Crystal, Symmetry, System, Theory, Remark, Result
Ti₃TaAl₈, "Imm2, No. 44", biaxially strained by -1% in the (010) plane, DFT (PBEsol), -, calculated Eg 0.00 eV
Hf4VC5, R-3m, -, DFT (PBEsol), -, D_calc 11.90 g/cm3; mean nearest-neighbor separation 2.247 Å; unit-cell parameter a 3.200 Å; unit cell dimension c 38.93 Å; average nearest-neighbor distance at the 6-coordinate Hf site 2.282 Å
Ga₆AsN₅, "P31m, No. 157", biaxially strained by +2.4% in the (0001) plane, GFN1-xTB (tight binding), -, "E_strain 9.144 meV atom⁻¹; average in-plane normal stress (+ tensile, − compressive) 4.088 GPa"
Re₃B, "Cmcm, No. 63", biaxially strained by -2.25% in the (001) plane, CHGNet 0.3.0 (machine-learned potential), -, "E_strain 7.776 meV atom⁻¹; average in-plane normal stress (+ tensile, − compressive) -4.718 GPa"
Ca2FeNbO6, Pmm2, -, PET-OMat-S (machine-learned potential), -, atomic volume 13.0 Å^3/atom
CoNi₃Si₈, "C2/m, No. 12", +2% strain applied along the [010] axis, GFN1-xTB (tight binding), -, E_strain 1.128 meV atom⁻¹; tension-positive uniaxial stress 1.227 GPa
SnSi₂Ge₃, "Cc, No. 9", -, LAK, doubtful, electron band mass 0.15 mₑ
Ni₃Cd₃S₄, "Pm, No. 6", -, PET-OMat-S (machine-learned potential), -, ΔHf -0.33 eV/atom
VAl₃N, "Pm3̄m, No. 221", -, DFT (PBE), -, D_calc 3.726 g/cm3; mean nearest-neighbor separation 2.177 Å; unit-cell parameter a 4.021 Å; average nearest-neighbor distance at the 2-coordinate Al site 2.011 Å
VTaO₄, "Cmmm, No. 65", -, BLYP, doubtful: it includes the strain energy of another functional's geometry, ΔHf -2.81 eV/atom
MoCr₃O₈, "Cmmm, No. 65", -, hybrid DFT (HSE06), -, largest on-site spin moment 2.778 μB
silica, "Fddd, No. 70", +1% strain applied along the [100] axis, DFT (PBEsol), -, longest O–neighbour distance in the first coordination sphere 1.628 Å; strain averaged over the two transverse directions -0.314 %
AuZn₂Ge₂, "Ccc2, No. 37", -, PBEsol+D3(BJ), doubtful: it includes the strain energy of another functional's geometry, ΔHf 0.11 eV/atom
Li₂NbBiO₆, "R3, No. 146", -, DFT-LDA, -, atomic volume 11.3 Å^3/atom
Cs2GeCl3I3, R3m, -0.75% uniaxial strain along [0001], DFT (PBEsol), -, strain averaged over the two transverse directions 0.129 %
Zr₂TiC₃, "Immm, No. 71", using the Nb₂TiC₃ cell parameters, PBE+rVV10L, -, density of states N(E) averaged over approximately EF ± 0.2 eV 0.143 states/eV per atom